First-principles data

an O vacancy with 2 of its neighboring O swapped for 2 N, near the a-HfO2/a-In2O3 interface (1.3 Å into the amorphous In2O3 from interface 1) was studied in TASK (remark: one site in one model; a metastable level in HSE06; the glass itself may hold the carrier; a nearby site is lower; a lower state of another sort isn't counted; the same calculation in HSE06 missed its lab check), where its +4/+3 CTL referenced to the VBM of amorphous In2O3 equals 0.86 eV.